Simulation summary

crystal & symmetry & case & lab value & theory & remark & result \\
\hline
MgSe2Zn & No. 186 & - & - & LDA+U & - & directional harmonic mean hole mass ⟨1/m_h*⟩⁻¹ 0.335 m_0 \\
RbI & Pm-3m & on the lattice of CsI & - & SCAN & - & directional harmonic mean hole mass ⟨1/m_h*⟩⁻¹ 1.099 m_0 \\
MgO3Zn2 & No. 139 & - & - & GGA-PBEsol & - & directional harmonic mean hole mass ⟨1/m_h*⟩⁻¹ 0.811 m_0 \\
LiF & Fm-3m & - & - & GGA-PBEsol & doubtful & directional harmonic mean hole mass ⟨1/m_h*⟩⁻¹ 2.291 m_0 \\
BrK & No. 225 & in the RbBr lattice & - & GGA-PBEsol & - & directional harmonic mean hole mass ⟨1/m_h*⟩⁻¹ 1.530 m_0 \\
cubic AsB & - & (001) plane strained biaxially by +1% & - & PBE+D4 & - & directional harmonic mean hole mass ⟨1/m_h*⟩⁻¹ 0.229 m_0; energy relative to the unstrained structure 2.580 meV per atom; average in-plane stress (tensile positive) 2.986 GPa \\
InN2Y & No. 156 & - & - & r²SCAN & doubtful & directional harmonic mean hole mass ⟨1/m_h*⟩⁻¹ 1.681 m_0 \\
stishovite (O2Si) & - & - & - & GGA-PBEsol & - & directional harmonic mean hole mass ⟨1/m_h*⟩⁻¹ 1.223 m_0 \\
N2SiZn & No. 156 & (0001) in-plane biaxial strain of +2%, no out-of-plane cell relaxation & - & PBE+D3(BJ) & - & directional harmonic mean hole mass ⟨1/m_h*⟩⁻¹ 0.641 m_0; energy relative to the unstrained structure 10.91 meV per atom; average in-plane stress (tensile positive) 7.930 GPa \\
BeS2Zn & No. 156 & [0001] axis strained by +2%, remaining dimensions unchanged & - & DFT-LDA & - & directional harmonic mean hole mass ⟨1/m_h*⟩⁻¹ 0.522 m_0; energy relative to the unstrained structure 3.833 meV per atom; uniaxial stress σ (positive in tension) 3.934 GPa \\
zinc-blende AsGa & - & under +0.75% shear between [110] and [001] & unstrained AsGa (F-43m): hole mass = 0.45 m_e (300 K) & GGA-PBEsol & - & directional harmonic mean hole mass ⟨1/m_h*⟩⁻¹ 0.063 m_0; energy relative to the unstrained structure 0.215 meV per atom; stress in shear 0.399 GPa \\
AlGaSb2 & No. 115 & (001) plane strained biaxially by +1.2% & - & rSCAN & - & directional harmonic mean hole mass ⟨1/m_h*⟩⁻¹ 0.118 m_0; energy relative to the unstrained structure 2.301 meV per atom; average in-plane stress (tensile positive) 1.036 GPa \\
zinc-blende BP & - & (111) in-plane biaxial strain of -4.5%, no out-of-plane cell relaxation & - & GGA-PBEsol & - & directional harmonic mean hole mass ⟨1/m_h*⟩⁻¹ 0.283 m_0; energy relative to the unstrained structure 77.23 meV per atom; average in-plane stress (tensile positive) -25.50 GPa \\
B3N2P & No. 44 & - & - & GGA-PBEsol & doubtful & directional harmonic mean hole mass ⟨1/m_h*⟩⁻¹ 0.321 m_0 \\
Al4AsP3 & P-43m & - & - & GGA-PBEsol & - & directional harmonic mean hole mass ⟨1/m_h*⟩⁻¹ 0.321 m_0; G_Hill 44.17 GPa; aggregate Young's modulus Y (VRH) 112.6 GPa; highest Gamma-point phonon wavenumber of the calculated cell 423.1 cm⁻¹; AlP–AlAs mixing energy (F-43m endmembers as reference) 5.261 meV per atom; Hill-averaged Poisson ratio 0.274 \\
Ga2N4ScY & No. 99 & - & - & GGA-PBEsol & doubtful & directional harmonic mean hole mass ⟨1/m_h*⟩⁻¹ 0.389 m_0 \\
3C-SiC & F-43m & -1% uniaxial strain along [001] & unstrained SiC (3C, F-43m): hole mass = 0.45 m_e & mBJ & - & directional harmonic mean hole mass ⟨1/m_h*⟩⁻¹ 0.506 m_0 \\
F3IRb4 & No. 221 & - & - & GGA-PBEsol & - & directional harmonic mean hole mass ⟨1/m_h*⟩⁻¹ 1.037 m_0; G_Hill 8.84 GPa; aggregate Young's modulus Y (VRH) 22.50 GPa; highest Gamma-point phonon wavenumber of the calculated cell 179.6 cm⁻¹; Hill-averaged Poisson ratio 0.272; aggregate compressional wave velocity V_P 2.901 km s⁻¹ \\
Cl4CsNa3 & No. 221 & - & - & GGA-PBEsol & doubtful & directional harmonic mean hole mass ⟨1/m_h*⟩⁻¹ 0.897 m_0 \\
wurtzite OZn & No. 186 & (0001) in-plane biaxial strain of +1.6%, no out-of-plane cell relaxation & unstrained OZn (wurtzite, P63mc): hole mass = 0.59 m_e & GGA-PBEsol & - & directional harmonic mean hole mass ⟨1/m_h*⟩⁻¹ 0.372 m_0; energy relative to the unstrained structure 5.656 meV per atom; average in-plane stress (tensile positive) 4.934 GPa \\
CaMg2Sb2 & No. 164 & (0001) in-plane biaxial strain of -1.5%, no out-of-plane cell relaxation & - & DFT-LDA & - & directional harmonic mean hole mass ⟨1/m_h*⟩⁻¹ 0.211 m_0; energy relative to the unstrained structure 4.769 meV per atom; average in-plane stress (tensile positive) -1.922 GPa \\
Rb3AgCl4 & Pm-3m & - & - & GGA-PBEsol & doubtful & directional harmonic mean hole mass ⟨1/m_h*⟩⁻¹ 1.105 m_0 \\
STeZn2 & No. 160 & [0001] axis strained by -1.5%, remaining dimensions unchanged & - & DFT-LDA & - & directional harmonic mean hole mass ⟨1/m_h*⟩⁻¹ 0.202 m_0; energy relative to the unstrained structure 2.004 meV per atom; uniaxial stress σ (positive in tension) -1.862 GPa \\
hexagonal Na3Sb & No. 194 & (0001) plane strained biaxially by -2% & - & GGA-PBEsol & - & directional harmonic mean hole mass ⟨1/m_h*⟩⁻¹ 0.201 m_0; energy relative to the unstrained structure 5.899 meV per atom; average in-plane stress (tensile positive) -1.305 GPa \\
MgSSeZn & No. 25 & - & - & GGA-PBE & - & directional harmonic mean hole mass ⟨1/m_h*⟩⁻¹ 0.445 m_0 \\
CdCl4K2 & No. 139 & - & - & rSCAN & doubtful & directional harmonic mean hole mass ⟨1/m_h*⟩⁻¹ 1.308 m_0 \\
calcite (CCaO3) & - & pressurized to 20 GPa & - & r2SCAN+rVV10 & - & directional harmonic mean hole mass ⟨1/m_h*⟩⁻¹ 2.344 m_0 \\
rutile F2Mg & - & pressurized to 6 GPa & - & GGA-PBE & - & directional harmonic mean hole mass ⟨1/m_h*⟩⁻¹ 2.977 m_0 \\
rock-salt BaTe & No. 225 & uniaxial strain ε = +1.5% along [110] & - & rSCAN & - & directional harmonic mean hole mass ⟨1/m_h*⟩⁻¹ 0.411 m_0; energy relative to the unstrained structure 1.103 meV per atom; uniaxial stress σ (positive in tension) 0.554 GPa \\
cubic Rb2S & - & uniaxial strain ε = +1.5% along [001] & - & GGA-PBEsol & doubtful & directional harmonic mean hole mass ⟨1/m_h*⟩⁻¹ 2.462 m_0 \\
rhombohedral perovskite KNbO3 & - & (0001) in-plane biaxial strain of -2.25%, no out-of-plane cell relaxation & - & GGA-PBEsol & doubtful & directional harmonic mean hole mass ⟨1/m_h*⟩⁻¹ 1.408 m_0 \\
Rb4I3F & Pm-3m & - & - & WC & doubtful & directional harmonic mean hole mass ⟨1/m_h*⟩⁻¹ 7.686 m_0 \\